Computed values

When a gallium substitutional on aluminum in 3R-CuAlO2 (1 in 7) is calculated with r2SCAN, the substitution energy is 3.21 eV.
When a tellurium substitutional on iodine (site 1 of 3) in CsBe2I5 (C2, No. 5) (1 in 20) is calculated with r2SCAN+D3(BJ)-ATM (remark: doubtful: it includes the strain energy of another functional's geometry), the substitution energy is 2.08 eV.
We ran AM05 on an indium substitutional on thallium (6-fold site) in Cs2Tl3Br5 (C2/m, No. 12) (1 in 9) and found that its substitution energy is 0.46 eV.
We ran HSE06 on a gallium substitutional on scandium in rock-salt ScS (Fm-3m, No. 225) (1 in 16) and found that its substitution energy is 2.98 eV.
When a silicon substitutional on carbon (site 3 of 3) in Y4C5 (Pbam, No. 55) (1 in 20) is calculated with HSE06, the substitution energy is 1.68 eV.
We ran PBEsol on a tantalum substitutional on hafnium in HfTiNi2Ge4 (P4mm, No. 99) (1 in 4) and found that its substitution energy is 0.97 eV.
We ran HSE06 on a bromine substitutional on selenium in rock-salt CdSe (1 in 16) and found that its substitution energy is -0.46 eV.
We ran HSE06 on a tin substitutional on arsenic in La2PdZnAs2O2 (P-4m2, No. 115) (1 in 8) and found that its substitution energy is 0.32 eV.
When an arsenic substitutional on nitrogen in AgNCO (P2_1/m, No. 11) (1 in 8) is calculated with HSE06+D3(BJ) (remark: doubtful: it includes the strain energy of another functional's geometry), the substitution energy is 1.63 eV.
We ran PBEsol on Cr substituting for Nb in NbW7 (P4/mmm) (1 in 4) and found that its substitution energy is 0.73 eV.
When Al substituting for V in MgV2P2O10 (C2/m) (1 in 6) is calculated with r2SCAN, the substitution energy is 0.80 eV.
When an antimony substitutional on tin in Cu2CdSnS3Se (Cm, No. 8) (1 in 4) is calculated with HSE06, the substitution energy is 1.69 eV.
We ran PBEsol on Mg substituting for Sc in YScAl4 (F-43m) (1 in 8) and found that its substitution energy is 1.40 eV.
When a niobium substitutional on hafnium (13-fold site) in Hf4RhZn (P4/mmm, No. 123) (1 in 16) is calculated with AM05 (remark: doubtful: it includes the strain energy of another functional's geometry), the substitution energy is 0.60 eV.
When a sulfur substitutional on phosphorus in Ga4NP2As (P-4m2, No. 115) (1 in 8) is calculated with SCAN+rVV10 (remark: doubtful: it includes the strain energy of another functional's geometry), the substitution energy is -0.02 eV.
When a magnesium substitutional on zinc (site 1 of 5) in HgZn5S4Se2 (P1, No. 1) (1 in 10) is calculated with PET-OMAD-S (machine-learned potential), the substitution energy is -1.12 eV.
When a titanium substitutional on scandium (site 1 of 3) in MgSc3Pt2 (Pmc2_1, No. 26) (1 in 12) is calculated with r2SCAN+SOC, the substitution energy is 0.89 eV.
We ran HSE06 on a ruthenium substitutional on iridium (next to 8 Ir and 4 Ni) in Ir3Ni4 (I4/mmm, No. 139) (1 in 15) and found that its substitution energy is 0.14 eV.
When a lutetium substitutional on lanthanum in rhombohedral LaCuO3 (1 in 8) is calculated with PBEsol, the substitution energy is 0.71 eV.
We ran HSE06 on an antimony substitutional on germanium in Sr2ZrGeO6 (Fm-3m, No. 225) (1 in 4) (remark: doubtful: it includes the strain energy of another functional's geometry) and found that its substitution energy is 4.02 eV.
We ran BEEF-vdW on a tin substitutional on vanadium in V2MoIr (Fm-3m, No. 225) (1 in 16) and found that its substitution energy is 0.93 eV.
We ran r2SCAN on a gold substitutional on iridium in TiIr2Al8 (Immm, No. 71) (1 in 6) and found that its substitution energy is 1.53 eV.
We ran MACE-MPA-0 (machine-learned potential) on an antimony substitutional on germanium (site 1 of 5) in VMo3Ge5Si3 (Pm, No. 6) (1 in 10) and found that its substitution energy is 0.80 eV.
When a carbon substitutional on phosphorus (site 1 of 2) in MgSb2P2O10 (P1, No. 1) (1 in 6) is calculated with r2SCAN, the substitution energy is 5.13 eV.
When a lead substitutional on tin (site 1 of 2) in ZrSnS3Se (P3m1, No. 156) (1 in 6) is calculated with MACE-MPA-0+D3(BJ) (machine-learned potential), the substitution energy is 1.44 eV.
We ran SCAN+rVV10 on Pt substituting for Ag (13-fold site) in Ag2Cu (P4/nmm) (1 in 16) (remark: doubtful: it includes the strain energy of another functional's geometry) and found that its substitution energy is -0.46 eV.
We ran PBEsol on an indium substitutional on germanium in ordered Sn0.4Ge0.2Si0.4 (C2/m, No. 12) (1 in 6) and found that its substitution energy is 0.68 eV.
When a silicon substitutional on carbon (site 3 of 3) in Hf4Ti4C5 (R3m, No. 160) (1 in 10) is calculated with PET-MAD-S 1.6 (machine-learned potential), the substitution energy is 2.24 eV.
We ran optB86b-vdW on a zinc substitutional on aluminum in In4AlP4As (I-4m2, No. 119) (1 in 5) (remark: doubtful: it includes the strain energy of another functional's geometry) and found that its substitution energy is 1.29 eV.
When a silicon substitutional on nitrogen (next to 1 Al and 3 Ga) in ordered Ga0.75Al0.25N (Pmm2, No. 25) (1 in 16) is calculated with HSE06 (remark: doubtful: it includes the strain energy of another functional's geometry), the substitution energy is 6.29 eV.
We ran MS-B86bl on a sulfur substitutional on phosphorus in Li2SrAg2P2 (R-3m, No. 166) (1 in 8) (remark: doubtful: it includes the strain energy of another functional's geometry) and found that its substitution energy is -0.28 eV.
We ran MACE-MPA-0 (machine-learned potential) on a sodium substitutional on tantalum in rhombohedral Ba2BiTaO6 (1 in 4) and found that its substitution energy is 8.13 eV.